Simulation summary

Hf2Nb2Zn (I4/mmm), (110) surface, 9.4 Å film; HSE06; electronic DOS in a window of about ±0.2 eV centered on the Fermi energy: 0.623 states/eV per atom
Al3Zn2 (P-3m1), (11-20) surface plane, 9.8 Å thick film; HSE06; electronic DOS in a window of about ±0.2 eV centered on the Fermi energy: 0.343 states/eV per atom
AlZn (P4/mmm); r2SCAN; electronic DOS in a window of about ±0.2 eV centered on the Fermi energy: 0.293 states/eV per atom; mean Fermi velocity ⟨vF⟩: 16.39 10⁵ m/s
CoPtCu2 (I4/mmm), (100) surface, 3.6 Å film; r2SCAN; electronic DOS in a window of about ±0.2 eV centered on the Fermi energy: 0.643 states/eV per atom; electron spin polarization in an energy window around EF: -52.97 %; maximum site-projected spin moment: 2.169 μ_B
InCu2Gd, (110) thin film, thickness ≈ 9 Å; HSE06; electronic DOS in a window of about ±0.2 eV centered on the Fermi energy: 0.453 states/eV per atom; electron spin polarization in an energy window around EF: -7.20 %; maximum site-projected spin moment: 7.169 μ_B
Bi2ZnLa6 (P-62m), (10-10) surface plane, 7.5 Å thick film; HISS; electronic DOS in a window of about ±0.2 eV centered on the Fermi energy: 1.311 states/eV per atom
PtSbSe (P3m1), (11-20) surface plane, 11.7 Å thick film; BEEF-vdW; electronic DOS in a window of about ±0.2 eV centered on the Fermi energy: 0.275 states/eV per atom
IrSr2N2 (I4/mmm), (001) surface plane, 6.2 Å thick film; r2SCAN; electronic DOS in a window of about ±0.2 eV centered on the Fermi energy: 0.972 states/eV per atom
RuHf2 (P4/mmm); r2SCAN+rVV10; electronic DOS in a window of about ±0.2 eV centered on the Fermi energy: 0.655 states/eV per atom
VTa2Si2 (P4/mbm), (100) surface plane, 6.4 Å thick film; N12; electronic DOS in a window of about ±0.2 eV centered on the Fermi energy: 0.994 states/eV per atom
Sr2LaF8 (Immm), (001) surface, 18.2 Å film; vdW-DF3-opt2; electronic DOS in a window of about ±0.2 eV centered on the Fermi energy: 0.706 states/eV per atom
Sc2BaAs2 (I4/mmm); PBEsol; electronic DOS in a window of about ±0.2 eV centered on the Fermi energy: 0.998 states/eV per atom
In2Ag6Au3, (001) thin film, roughly 10 angstroms thick, using the ordered phase's crystallographic axes; PBEsol (remark: doubtful); electronic DOS in a window of about ±0.2 eV centered on the Fermi energy: 0.301 states/eV per atom
HfTiS2Se2 (Pm); LDA; electronic DOS in a window of about ±0.2 eV centered on the Fermi energy: 0.131 states/eV per atom
PtSi (I4/mcm), (101) surface plane, 8.0 Å thick film; HSE06; electronic DOS in a window of about ±0.2 eV centered on the Fermi energy: 0.353 states/eV per atom
Zn2Ni3Zr (P-3m1), (10-10) surface plane, 7.2 Å thick film; r2SCAN; electronic DOS in a window of about ±0.2 eV centered on the Fermi energy: 0.564 states/eV per atom
AlAg2 (C2/c); TM; electronic DOS in a window of about ±0.2 eV centered on the Fermi energy: 0.313 states/eV per atom
Ni5Pt2Fe2, (100) thin film, around 12 Å in thickness, indices relative to the ordered structure's axes, outermost Ni exchanged for Mn; HSE06; electronic DOS in a window of about ±0.2 eV centered on the Fermi energy: 0.356 states/eV per atom; electron spin polarization in an energy window around EF: -29.98 %; maximum site-projected spin moment: 4.100 μ_B
RuNb2, (001) thin film, roughly 10 Å in thickness, outermost Nb sites occupied by Al; LDA; electronic DOS in a window of about ±0.2 eV centered on the Fermi energy: 0.533 states/eV per atom
Hf2SeTe3 (Pm), sheet, 3 layers; LDA; electronic DOS in a window of about ±0.2 eV centered on the Fermi energy: 0.197 states/eV per atom
Nb2MnS6 (C2/m); rVV10 (remark: not the ground state); electronic DOS in a window of about ±0.2 eV centered on the Fermi energy: 0.315 states/eV per atom; electron spin polarization in an energy window around EF: -51.06 %; G_VRH: 23.47 GPa; aggregate Young's modulus Y (VRH): 59.73 GPa; maximum site-projected spin moment: 2.857 μ_B; νH: 0.272
Ag6Pd2Pt (C2/m), (100) surface plane, 4.2 Å thick film; HSE06 (remark: doubtful); electronic DOS in a window of about ±0.2 eV centered on the Fermi energy: 0.309 states/eV per atom
Nb2CSSe (P3m1), sheet, 1 layer; TM; electronic DOS in a window of about ±0.2 eV centered on the Fermi energy: 0.239 states/eV per atom
Y3PdZn3Si2 (P-62m); HSE06; electronic DOS in a window of about ±0.2 eV centered on the Fermi energy: 0.301 states/eV per atom